Simulation summary

| compound | system | functional | remark | result |
|---|---|---|---|---|
| reaction MoCp(CO)2(NO)* → MoCp(CO)(NO)* + CO* on Mo(110) precovered with 6.8 O per nm² | surface cell area 1.75 nm² | optB88-vdW//rev-vdW-DF2 | the same calculation in rev-vdW-DF2 missed its lab check on clean surfaces' barriers; the barrier may be too high, as the path starts above the reactants' lowest state | energy of the transition state relative to the gas-phase reactant -4.25 eV; energy of the transition state less that on the clean surface, both relative to the gas 1.17 eV |
| reaction Ir(MeCp)(cod)* → Ir(cyclo[CCH2CH2CHCHCH2CH2CH])(MeCp)* + H* on Ir(211) precovered with 1.1 (MeCp) per nm² | 1.82 nm² cell, cod: 1,5-cyclooctadiene | rev-vdW-DF2 | this method missed its lab check on clean surfaces' barriers | energy of the transition state relative to the gas-phase reactant -3.50 eV |
| the reaction Ru(dmpd)2* → Ru(dmpd)* + dmpd* on Ru(0001) precovered with 5.0 H per nm² | 1.59 nm² cell, dmpd: 2,4-dimethylpentadienyl | rev-vdW-DF2 | this method missed its lab check on clean surfaces' barriers; the barrier may be far too high, as the path may not begin at the reactant's lowest pose; the search may have missed a lower arrangement of the layer; any barrier to entering the layer is left out; DFT didn't follow the whole path; the saddle is mainly another motion than the bond's breaking | energy of the transition state relative to the gas-phase reactant -0.48 eV |
| the reaction H2O2* → 2 OH* on Rh(111) precovered with 1.9 (Cp) per nm² | 1.57 nm² cell | r²SCAN+rVV10//rev-vdW-DF2 | the same calculation in rev-vdW-DF2 missed its lab check on clean surfaces' barriers; any barrier to entering the layer is left out; the slab's lower magnetic state isn't used | energy of the transition state relative to the gas-phase reactant -0.78 eV |